{"compound": "wurtzite CdS", "system": "W incorporated on the Cd sublattice (WCd)", "method": "r2SCAN+rVV10 with HSE06 band edges", "remark": "a further charge may be stable", "lowest charge state that is stable [e]": 0.00}